atomic F on hydroxylated m-ZrO$_2$($\bar{1}$11) (4.5 bridging OH/nm²) (surface coverage 0.75 /nm²) was studied in r²SCAN+rVV10 (remark: a bond of the surface opens), where its shortest F_ads–Zr_surf bond distance equals 2.00 Å and its shortest hydrogen bond donated by surface O-H groups, H···F distance equals 1.81 Å.